Calculated properties

1. Mo2MnB2 (#71): DFT (r2SCAN) Mo 4d orbital occupancy per atom 5.1, molybdenum 4d band centre (filled states only, Fermi level at zero) -3.40 eV, Mn 3d orbital occupancy per atom 5.7, manganese 3d band centre (filled states only, Fermi level at zero) -2.69 eV, B 2p orbital occupancy per atom 2.6, boron 2p band centre (filled states only, Fermi level at zero) -4.62 eV
2. MnCr2S4 (#12): DFT (r2SCAN) Mn 3d orbital occupancy per atom 5.3, Mn 3d-band center vs. VBM (occupied states) -3.27 eV, Cr 3d orbital occupancy per atom 4.7, Cr 3d-band center vs. VBM (occupied states) -2.70 eV, S 3p orbital occupancy per atom 4.8, S 3p-band center vs. VBM (occupied states) -3.64 eV